Calculated properties

Calculations on the reaction MoCl5 → MoCl4* + Cl* at a full inhibitor layer of butylphosphonic acid (bound by BuPO3H2 + OH* → PC4H10O3* + H2O; 5.4 per nm²), less one molecule per cell, on amorphous Al₂O₃ with 7.2 OH/nm² (1.11 nm² of surface per supercell) with HSE06-D3(BJ)//r²SCAN+rVV10 (remark: not checked against measurements; an unconfirmed saddle; one patch of a glass that a learned potential made; the reference layer relaxed to a lower form; the slab has a lower form) yield a ΔE‡ relative to the separated reactants of 0.62 eV, an Ea from the adsorbed state of 2.19 eV and a ΔETS, inhibited minus uninhibited surface, each at its best site of 2.58 eV.

With rev-vdW-DF2//r²SCAN+rVV10, we obtain for the reaction O-Hf(C5H5)(NMe2)2* + O3 → O-Hf(C5H5)(NMe2)(NMeCH2-OOOH)* (oxidant's insertion; following O-H* + HfCp(NMe2)3 → O-Hf(C5H5)(NMe2)2* + HNMe2; the grafted Hf is bonded to one O of the surface) on low-cristobalite SiO₂(101) with 4.9 single silanol groups per square nanometre (slab model with a 1.63 nm² lateral cell) (remark: not checked against measurements; a barrierless path may exist; a higher saddle may lie on the way; a lower path may exist; one determinant describes ozone poorly) a ΔETS with reactants at infinite separation as reference of -0.72 eV and a backward reaction barrier of 1.68 eV.

With HSE06-D3(BJ)//r²SCAN+rVV10, we obtain for the reaction [C2H3O2]* + Ru(EtCp)2 → EtCp* + [C2H3O2]Ru(EtCp) (Ru(EtCp)2 = bis(ethylcyclopentadienyl)ruthenium) at a full inhibitor layer of acetic acid (bound by AcOH + NH2* → C2H3O2* + NH3; 4.3 per nm²), less one molecule per cell, on a-Si₃N₄ with an areal density of 4.3 per nm² for NH₂ and 4.3 per nm² for NH (1.16 nm² of surface per supercell) (remark: not checked against measurements; from a constrained structure, not a true saddle; its edge-sharing tetrahedra may be unusually reactive; one patch of a glass that a learned potential made; the slab has a lower form) a ΔE‡ relative to the separated reactants of 4.54 eV and an Ea from the adsorbed state of 5.52 eV.

With rev-vdW-DF2//r²SCAN+rVV10, we obtain for the reaction Hf(NEtMe)4 → C12H31HfN4* + H* (by C-H scission; Hf(NEtMe)4 = tetrakis(ethylmethylamido)hafnium) at a full inhibitor layer of 3-hexyne (bound by hexyne → C6H9* + ½ H2; 3.2 per nm²) on Ru(0001) (clean surface) (1.57 nm² of surface per supercell) (remark: not checked against measurements) a ΔE‡ relative to the separated reactants of 1.48 eV, an Ea from the adsorbed state of 2.18 eV, a ΔETS, inhibited minus uninhibited surface, each at its best site of 4.18 eV and a ΔE, separated reactants → adsorbed products of 0.85 eV.

Calculations on the reaction [C5H7O2]* + Hf(MeCp)2Me(OMe) → Me* + [C5H7O2]Hf(MeCp)2(OMe)* (Hf(MeCp)2Me(OMe) = methoxo(methyl)bis(methylcyclopentadienyl)hafnium) at a full inhibitor layer of acetylacetone (enol) (bound by Hacac → C5H7O2* + ½ H2; 2.7 per nm²) on W(110) (clean surface) (1.48 nm² of surface per supercell) with optB88-vdW//r²SCAN+rVV10 (remark: not checked against measurements; an unconfirmed saddle) yield a ΔE‡ relative to the separated reactants of 1.90 eV and an Ea from the adsorbed state of 2.88 eV.